{"compound": "Zr2TiZn5", "space_group": "I4/mmm", "method": "r2SCAN", "avg. Bader vol. (Zr) [Å³]": 16.6, "avg. Bader vol. (Ti) [Å³]": 11.7, "avg. Bader vol. (Zn) [Å³]": 17.1}
{"compound": "BeHgS₂", "space_group": "No. 33", "method": "r2SCAN", "avg. Bader vol. (Hg) [Å³]": 22.9, "avg. Bader vol. (Be) [Å³]": 2.0, "avg. Bader vol. (S) [Å³]": 26.0}
{"compound": "Cu₂GaLa", "space_group": "No. 166", "method": "r2SCAN", "avg. Bader vol. (La) [Å³]": 24.3, "avg. Bader vol. (Cu) [Å³]": 17.0, "avg. Bader vol. (Ga) [Å³]": 19.6}
{"compound": "MgPtAs", "space_group": "F-43m", "method": "r2SCAN", "avg. Bader vol. (Mg) [Å³]": 5.8, "avg. Bader vol. (Pt) [Å³]": 27.3, "avg. Bader vol. (As) [Å³]": 22.5}
{"compound": "BaPd₂Sb₂", "space_group": "No. 139", "method": "r²SCAN+rVV10", "avg. Bader vol. (Ba) [Å³]": 25.9, "avg. Bader vol. (Pd) [Å³]": 22.4, "avg. Bader vol. (Sb) [Å³]": 25.6}
{"compound": "AgCu₄F₈", "space_group": "No. 12", "method": "r²SCAN+U", "avg. Bader vol. (Ag) [Å³]": 21.6, "avg. Bader vol. (Cu) [Å³]": 10.1, "avg. Bader vol. (F) [Å³]": 14.2}
{"compound": "KPrS₄Si", "space_group": "No. 4", "method": "r²SCAN+rVV10", "avg. Bader vol. (K) [Å³]": 21.5, "avg. Bader vol. (Pr) [Å³]": 19.6, "avg. Bader vol. (Si) [Å³]": 5.4, "avg. Bader vol. (S) [Å³]": 32.4}
{"compound": "C₂H₆NO₄RbS₂", "space_group": "No. 14", "method": "r²SCAN+rVV10", "avg. Bader vol. (Rb) [Å³]": 26.5, "avg. Bader vol. (C) [Å³]": 11.1, "avg. Bader vol. (O) [Å³]": 18.2, "avg. Bader vol. (N) [Å³]": 16.2, "avg. Bader vol. (H) [Å³]": 5.9, "avg. Bader vol. (S) [Å³]": 5.5}